Computed values

(010) BaVSn2F8 surface (P-1), 11.0 Å slab by GGA-PBEsol → E_vac − E_VBM 2.84 eV
Ni5S7O (Cm) by HSE12s → average DOS within approximately ±0.4 eV of the Fermi level 0.253 states/eV per atom
HfZr3P4 (Pm-3m), neutral P-on-Hf antisite, 32-atom cell, from the pure elements by r²SCAN (remark: doubtful) → ΔEf 4.46 eV
Al3InO4 (Amm2) by r²SCAN → cell volume per atom 14.0 Å³ per atom
MgAu2F8 (P21/c) by DD-r2SCANH → calculated maximum gap around the Fermi energy 6.738 eV, calculated energy of the lowest unoccupied state relative to the highest occupied state 6.738 eV
InSnSe3 (P-31m), sheet, 1 layer by mBEEF → E_vac − E_VBM 6.14 eV
La5In3O (Fmmm), Zn substituting for In (9-fold site), 1 in 12 by r2SCAN+rVV10 (remark: doubtful: the average over energy may be far from the value at the Fermi level itself, and can even change the other way) → average DOS within approximately ±0.4 eV of the Fermi level 0.835 states/eV per atom
W2Mo2Ir3Pt (Pmm2) by N12 → average DOS within approximately ±0.4 eV of the Fermi level 0.597 states/eV per atom
(111) Y6Al2C surface (Fm-3m), 5.5 Å slab by GGA-PBEsol → surface formation energy 1.11 J/m2
(110) B2 ScZn surface (Pm-3m), 4.7 Å slab by r2SCAN+D3(BJ)-ATM → average DOS within approximately ±0.2 eV of the Fermi level 1.619 states/eV per atom
NbW2Mo2S10 (Cm) by r²SCAN (remark: doubtful: it includes the strain energy of another functional's geometry) → enthalpy of formation -1.01 eV atom⁻¹
Mo4Cr5 (I4/mmm) by r²SCAN → calculated E_gap 0.00 eV
(100) CaRh2Al2 surface (P4/mbm), 11.1 Å slab by r2SCAN+rVV10 → average DOS within approximately ±0.2 eV of the Fermi level 0.375 states/eV per atom
YbAgBi (P63mc), In incorporated on the Bi sublattice, sublattice concentration 1/12 by HSE (remark: doubtful: it includes the strain energy of another functional's geometry) → substitutional energy 1.11 eV
Ti2MnIr2CuGa2 (P-4m2) by r²SCAN → average DOS within approximately ±0.4 eV of the Fermi level 0.339 states/eV per atom
Hf3Zr3GaBi2 (P-62m) by GGA-PBEsol → enthalpy of formation -0.45 eV atom⁻¹